V_O + 2 H near the a-Al2O3/a-InGaZn4O7 interface, 0.1 Å into the amorphous Al2O3 from interface 1 by HSE06 (remark: one site in one model; a nearby site is lower; a lower state of another sort isn't counted; a lower structure may be missing; the passivant doesn't stay bonded at the defect; not checked against measurements) => E_bind (>0 if bound) with respect to 2 separate H_i at 4.5 Å inside a-Al2O3, E_F at the a-InGaZn4O7 valence-band maximum -1.88 eV, E_b (positive = bound) vs. 2 isolated interstitial H atoms 4.5 Å into a-Al2O3, E_F at midgap of a-InGaZn4O7 -1.88 eV